Simulation summary

Compound  Space group  Case  Method  Remark  Result
TaNb2N3  Amm2  +4.5% uniaxial strain along [010]  MACE-MPA-0 (machine-learned potential)  -  total energy per atom referenced to zero strain 32.83 meV atom⁻¹; applied uniaxial stress (σ > 0 for tension) 20.75 GPa
ordered In<sub>0.5</sub>Ga<sub>0.5</sub>As<sub>0.75</sub>Sb<sub>0.25</sub>  Pm  -  mBJ  doubtful  hole conductivity effective mass (directional harmonic mean) 0.367 m_e
Ir<sub>3</sub>PdGeSi  Pmma  pressurized to 3 GPa  DFT-PBE  -  lattice parameter a 5.476 angstrom; cell parameter along the b axis 3.888 angstrom; unit-cell edge length c 8.113 angstrom; ρ 15.07 g/cm³; average nearest-neighbour interatomic distance 2.492 angstrom; min. Ge–1NN distance 2.467 angstrom
NiPtFe  P3m1  -  DFT-PBE  -  E<sub>form</sub> -0.07 eV/atom